DFT results

- CaZn4 (I4/mmm): r2SCAN meta-GGA Ca 3d partial density of states at the Fermi level per eV per Ca atom 0.69, Zn 3d partial density of states at the Fermi level per eV per Zn atom 0.007
- CaNi3AlB (P6/mmm): r2SCAN meta-GGA Ca 3d partial density of states at the Fermi level per eV per Ca atom 0.10, Ni 3d partial density of states at the Fermi level per eV per Ni atom 0.52, Al 3p partial density of states at the Fermi level per eV per Al atom 0.27, B 2p partial density of states at the Fermi level per eV per B atom 0.31
- La3Mg4Ge4 (Immm): r2SCAN meta-GGA La 5d partial density of states at the Fermi level per eV per La atom 0.97, La 4f partial density of states at the Fermi level per eV per La atom 0.072, Ge 4s partial density of states at the Fermi level per eV per Ge atom 0.010, Ge 4p partial density of states at the Fermi level per eV per Ge atom 0.13
- Ti<sub>3</sub>CoIr<sub>2</sub> (Cmmm): r2SCAN meta-GGA Ti 3d partial density of states at the Fermi level per eV per Ti atom 0.56, Co 3d partial density of states at the Fermi level per eV per Co atom 0.12, Ir 5d partial density of states at the Fermi level per eV per Ir atom 0.24
- Ni<sub>3</sub>PtO<sub>6</sub> (P2<sub>1</sub>/c): r²SCAN+U Ni 3d partial density of states at the Fermi level per eV per Ni atom 0.20, Pt 5d partial density of states at the Fermi level per eV per Pt atom 0.46, O 2p partial density of states at the Fermi level per eV per O atom 0.32
- LaIrSi (P213): r2SCAN meta-GGA La 5d partial density of states at the Fermi level per eV per La atom 0.34, La 4f partial density of states at the Fermi level per eV per La atom 0.045, Ir 5d partial density of states at the Fermi level per eV per Ir atom 0.22, Si 3p partial density of states at the Fermi level per eV per Si atom 0.22
- Mg6ScS8 (Fm-3m): r2SCAN meta-GGA Sc 3d partial density of states at the Fermi level per eV per Sc atom 0.036, S 3p partial density of states at the Fermi level per eV per S atom 0.79
- Zr3WMn8 (P1): r2SCAN meta-GGA Zr 4d partial density of states at the Fermi level per eV per Zr atom 0.77, W 5d partial density of states at the Fermi level per eV per W atom 0.78, Mn 3d partial density of states at the Fermi level per eV per Mn atom 0.44